Computed values

In4Ga3As7 (P1), neutral As vacancy (site 2 of 7), relative to the pure elements, supercell of 28 atoms | r²SCAN | formation energy 3.09 eV
BaSi2 (P4_332), Cs at the Ba position, on 1 of 16 sublattice sites | PET-OMat-S+D3(BJ) (machine-learned potential) | substitution energy 1.67 eV
(100)-oriented KAgF5 surface (C2/m), 8.5 Å thick film | PBEsol | surface energy 0.09 J/m²
ordered Sr0.75Ca0.25Al2 (R3m), Ba at the Sr position (next to 12 Al, 3 Ca and 1 Sr), on 1 of 12 sublattice sites | vdW-DF-cx (remark: doubtful: it includes the strain energy of another functional's geometry) | substitution energy 0.19 eV
ordered Cd0.125Hg0.5Zn0.375Te (Cmm2), neutral Zn antisite on the Hg site (site 1 of 3), relative to the pure elements, supercell of 32 atoms | MACE-MPA-0 (machine-learned potential) | formation energy -0.56 eV
tetragonal PbTiO3, Sn at the Pb position, on 1 of 8 sublattice sites | MACE-MPA-0+D3(BJ) (machine-learned potential) | substitution energy -0.01 eV
AlGa4NP4 (P1) | PBEsol | formation energy -0.45 eV per atom
Cs4RbCuSb2 (R-3m), (11-20) surface, 12.7 Å film | r²SCAN | theoretical smallest direct gap 0.570 eV
(010)-oriented Ba6PN2 surface (C2/m), 4.1 Å thick film | PBEsol | work function 1.91 eV
(100)-oriented Y2Cu2O5 surface (C2/m), 17.2 Å thick film | MACE-MPA-0 (machine-learned potential) | surface energy 0.65 J/m²
PdTa2Te6 (C2/m), two-dimensional crystal, 1L | HSE06 | theoretical band gap 0.00 eV
(010)-oriented Ge3O4 surface (Pbam), 20.9 Å thick film | r²SCAN | surface energy 0.43 J/m²